According to r²SCAN, Al2NP in #156 (applied [0001]–[1-100] shear of +6.75%) has a softest optical mode frequency at q = 0 (negative if unstable) of 158.1 cm^-1. According to DFT-LDA, hexagonal TaB2 ((0001) plane strained biaxially by +1.5%) has a softest optical mode frequency at q = 0 (negative if unstable) of 406.8 cm^-1. At the GGA-PBE level, BaCd3Te4 in #221 shows a softest optical mode frequency at q = 0 (negative if unstable) of -47.04 cm^-1. At the GGA-PBE level, Zr2NTe in #25 shows a softest optical mode frequency at q = 0 (negative if unstable) of 97.86 cm^-1. According to SevenNet-l3i5 (machine-learned potential), In3As2Sb in P3m1 has a softest optical mode frequency at q = 0 (negative if unstable) of 31.93 cm^-1. According to PET-OMat-S (machine-learned potential), Pt2MnSe3 in #164 has a softest optical mode frequency at q = 0 (negative if unstable) of 43.63 cm^-1. According to GGA-PBE, Ca2AlTaO6 in P4/mmm has a softest optical mode frequency at q = 0 (negative if unstable) of -72.71 cm^-1, a mean high-frequency relative permittivity of 4.536, a static refractive index n(0) averaged over directions of 2.130 and a ne − no of -0.026. According to GGA-PBEsol, CaHgOS in P63mc has a softest optical mode frequency at q = 0 (negative if unstable) of 20.06 cm^-1. At the GFN1-xTB (tight binding) level, B5P2As2Sb in #44 shows a softest optical mode frequency at q = 0 (negative if unstable) of 90.42 cm^-1. At the PET-OMat-S (machine-learned potential) level, Ag4CuNiSn2 in #6 shows a softest optical mode frequency at q = 0 (negative if unstable) of 51.41 cm^-1. At the PET-OMat-S+D3(BJ) (machine-learned potential) level, ScInAl2N4 in #123 shows a softest optical mode frequency at q = 0 (negative if unstable) of -90.13 cm^-1. At the GGA-PBE level, LiO in #189 shows a softest optical mode frequency at q = 0 (negative if unstable) of 86.27 cm^-1, a mean high-frequency relative permittivity of 2.870, a static refractive index n(0) averaged over directions of 1.694 and a ne − no of 0.303.